DFT results

formula  space group  case  method  remark  result
ZnSiSbAs  I212121  -  LDA  -  ΔH<sub>f</sub> 0.04 eV per atom
Hg<sub>3</sub>TeSe<sub>2</sub>  Cmc2<sub>1</sub>  -  PBEsol  -  ΔH<sub>f</sub> -0.17 eV per atom
RbAuSeS<sub>2</sub>(1 0 0) surface  C2/c  9.1 Å thick layer  LDA  doubtful: the cells may differ in a second way, such as a distortion that only some of them made, so their differences needn't come from the stated change  calculated minimum vertical band gap 1.478 eV
SrAu<sub>6</sub>Ga<sub>4</sub>  P-6m2  neutral Au-site vacancy (4-fold site), 33-atom supercell, elemental reference states  HSE06  doubtful: it includes the strain energy of another functional's geometry  formation energy E<sub>f</sub> 0.88 eV
Pd<sub>3</sub>Se<sub>2</sub>(0001) surface  R32  13.0 Å thick layer  HSE06  -  WF 5.42 eV
ScRu<sub>2</sub>Ge<sub>2</sub>  I4/mmm  neutral Ru-site vacancy, supercell of 25 atoms  r2SCAN+SOC  -  D(E) averaged from about 0.4 eV below to about 0.4 eV above E<sub>F</sub> 0.568 states/eV per atom
K<sub>2</sub>ScTlBr<sub>6</sub>  R3  neutral K-site vacancy (site 2 of 2), supercell of 30 atoms  HSE06  -  calculated widest band gap in the vicinity of the Fermi level 3.236 eV; calculated HOMO-LUMO gap 0.671 eV; total spin magnetic moment of the cell 1 Bohr magnetons; highest spin magnetic moment among all atomic sites 0.257 Bohr magnetons
MgPtIn  F-43m  -  MS-PBEl  -  D(E) averaged from about 0.4 eV below to about 0.4 eV above E<sub>F</sub> 0.427 states/eV per atom